First-principles data

formula  symmetry  case  functional  remark  result
α-Ge  -  Ta_{i}  hybrid DFT (HSE06)  an unsure finite-size correction; a lower state may be missing; a charge may not be stable; this method missed its lab check on levels  emission FWHM at 300 K for electron capture in charge state +2 0.15 eV
α-cristobalite SiO2(101) with a single-silanol density of 4.9 nm⁻²  -  band of the O-H stretch of hydrogen-bonded OH bonded to Si (one mode per cell) at the reacting site after the step O-H* + Ru(EtCp)(dmpd) → O-Ru(EtCp)* + Hdmpd (dmpd = 2,4-dimethylpentadienyl), 1.6 nm² per periodic cell  rev-vdW-DF2  the product may have lower forms  average bond length for the stretching mode 0.991 Å
SiH4 on the fully Si–CH3 terminated Si(111) surface  -  molecular adsorption, coverage 0.87 nm⁻²  r2SCAN+rVV10  -  adsorbate net charge from Bader analysis 0.00 e; E_vac(after adsorption) − E_vac(before adsorption) 0.01 eV
formation of cyclo[CH(Si)CHCHCHCH]* and Cl* from cyclo[CH(SiCl)CHCHCHCH]* on the Si termination of IrSi(011) (lattice constants b < a < c)  -  -  RPBE//rev-vdW-DF2  not checked against measurements  reaction energy relative to isolated adsorbed species, without coadsorbate interactions -0.32 eV
a free-standing (101) film of 3 cation layers cut from polar orthorhombic (Pca21) ZrO2  -  polar axis c, bare, faces named by its polarization as cut  one-shot HSE06 on r2SCAN+rVV10 orbitals and geometries  not checked against measurements; the film left that phase as it relaxed, and what it became depends on the search  slab energy in excess of the bulk crystal divided by the total area of both surfaces 1.441 J/m2; energy above the bulk monoclinic (P21/c) polymorph 1174.2 meV per cation
p(2×1)-O/Mo(110) (0.5 ML, threefold hollow)  -  surface O atom (bonded to 3 Mo, and to Zr of the adsorbate; 0.1 Å above the adsorbate-free surface's top heavy atom; one of 2 alike) beside intact adsorbed Zr(NMe2)4, θ = 0.89 nm⁻²  r2SCAN ΔSCF on r2SCAN+rVV10 geometries  its lab check passed, but had no case like this; partly dissociated, with a bond stretched by over 18%  O 1s binding energy (referenced to the Fermi level, calibrated to one measured line) 530.69 eV
beta-Si3N4  -  Al_{Si}-O_{i} associate, charge -1, atom: Al with 4 N at 1.84 to 1.95 Å and 1 O at 1.88 Å, part of the defect  DFT (r2SCAN)  -  net Bader charge on Al in the ground state 2.45 e
gas-phase protolysis Mo(CH2CHCH2)Cp(CO)2 + HCOOH → Mo(HCOO)Cp(CO)2 + CH3CHCH2  -  -  ωB97X-D3(BJ)  -  Mo–O internuclear separation for the new bond in the first-listed product 2.19 Å; Mo-O Mayer BO (bond formed, product 1) 0.95; partial atomic charge (Hirshfeld) on Mo in product 1 0.44 e; length of the newly formed H–C bond in the second product 1.10 Å; MBO of the newly formed H–C bond in product 2 0.96
wurtzite GaN with Mg on 8.33% of the cation sites and Ti on 8.33% of the cation sites  -  (0001) film at +2% biaxial strain, one quasi-random Ga40Mg4Ti4N48 cell  r2SCAN+rVV10  not checked against measurements  kt2 (electromechanical coupling) 5.3 %
amorphous InGaZnO4 of low density (5.53 g/cm³)  -  Ga atom (bonded to 3 O and 1 H; to 4 O without the defect; 1.72 Å from the defect) at an O vacancy holding one H (charge +1; as H on metal; the missing O was bonded to 1 In and 2 Ga; nearest metals Ga at 1.8 Å, Ga at 1.8 Å, In at 2.2 Å, Zn at 3.4 Å and In at 3.4 Å)  HSE06 on r2SCAN geometries  such values missed their lab check; a learned potential made the glass  ⁷¹Ga C_Q 26.4 MHz
TaN  P-6m2  free-standing 0.72 nm thick (0001) film, 5 atomic layers, both faces Ta-terminated, with 6.7 N atoms/nm² adsorbed in an ordered layer on the top face  RPBE on rescaled r2SCAN geometries  -  Fermi-level DOS normalized per conductor atom 0.519 states/(eV atom)
nucleophilic cleavage by F⁻ of the Si–N bond in the Si(NHSiH3)F2-NHSiH3 cluster model of Si3N4 in aqueous media  -  with 3 extra explicit water molecules and 1 M etchant, via an associative route  ωB97M-V/SMD//B3LYP-D4  this method missed its lab check  ΔE_elec of the reactant complex vs. separated reactants -37.1 kJ/mol; electronic energy of TS1 (Si–O bond formation and H transfer) relative to the separated reactants -24.0 kJ/mol; Eel(INT1, adduct) − Eel(separated reactants) -58.2 kJ/mol; electronic energy of the second saddle point (2 H transferred) relative to the separated-reactant asymptote -18.6 kJ/mol; E_elec rel. to isolated reactants (2nd intermediate, adduct) -74.6 kJ/mol; third-transition-state electronic energy ΔE measured from the isolated reactants (Si–F bond making) -30.0 kJ/mol